Q: What does rev-vdW-DF2 give for one W-for-Si substitution 3.0 Å deep in NiSi2(111) with Si termination (W relaxes off the site)?
A: The height of W above the clean surface's top atoms is -2.24 Å, the displacement of W from the lattice site is 2.38 Å, the distance from W to the nearest Si is 2.45 Å, the distance from W to the nearest Ni is 2.73 Å, the Bader charge of W is 0.10 e and the largest displacement of a host atom is 0.37 Å.

Task: estimate the rev-vdW-DF2 result for W in place of one Rh atom 2.2 Å below the Rh(111) surface.
Answer: height of W above the clean surface's top atoms -2.09 Å, displacement of W from the lattice site 0.07 Å, distance from W to the nearest Rh 2.61 Å, Bader charge of W 1.15 e and largest displacement of a host atom 0.04 Å

Task: estimate the rev-vdW-DF2 result for substitutional W at the Ta site 4.0 Å below the Al-terminated Al3Ta(110) surface.
Answer: height of W above the clean surface's top atoms -3.99 Å, displacement of W from the lattice site 0.02 Å, distance from W to the nearest Al 2.69 Å, Bader charge of W -2.38 e and largest displacement of a host atom 0.03 Å